crystal & space group & system & method & e²Qq/h of ¹¹⁵In [MHz] & Voronoi spin population of the atom [electrons] \\
\hline
bixbyite In2O3 & Ia-3 & Mg on In's site next to a vacancy of In, charge 0, spin 1, on the In site with 6 O at a mean 2.18 Å and the In site with 6 O at a mean 2.19 Å, about C1 symmetry, nucleus: In with 5 O at 2.09 to 2.16 Å, 3.71 Å from the atom with the most spin & r²SCAN on HSE06 geometries & 242 & 0.002 \\